With r²SCAN, we obtain for Cr2GeC MAX phase [P63/mmc] a mean atomic volume of 11.9 Å³ per atom.

With r²SCAN+rVV10, we obtain for InIrSe3 [R-3] (remark: without LO-TO splitting) an ω_max(Γ) of 227 1/cm.